First-principles data

gallium arsenide (GaAs) (F-43m, #216), As-site Bi in the core of the 90° As-core Shockley partial, Burgers vector 1/6⟨112⟩, line along ⟨110⟩, glide plane (111), core structure: glide set, with the double-period reconstruction, one defect per 16.0 Å of line
functional: r²SCAN
distance between bismuth and its closest atom in the bulk, charge 0: 2.64 Å
Lowdin charge of Bi, bulk defect in charge state 0: 0.20 e
ΔV_rel (bulk, q = 0): 15.7 Å^3